Simulation summary

LuRh$_6$SbAs$_3$ (P$\bar{6}$m2, No. 187) was studied in DFT (PBEsol), where its net magnetization equals 0.0 μB per atom.